BeTe (#166), for T = 600 K
functional: r2SCAN+rVV10
cubic forces at classical thermal displacements percent of harmonic: 26
four phonon percent of heat carrying phonons scattering: 17
tunnelling percent of conductivity: 1

L12 Pt$_{3}$Cr, for T = 600 K
functional: r2SCAN
cubic forces at classical thermal displacements percent of harmonic: 22
four phonon percent of heat carrying phonons scattering: 11
tunnelling percent of conductivity: 5